DFT results

formula & space group & system & method & remark & ionization potential [eV] \\
\hline
3R-MoSe2 & #160 & 2D sheet, 1L nanosheet & HSE06 hybrid DFT & doubtful: the step to a band edge, which was taken from another method's bands, may not hold here & 5.7 \\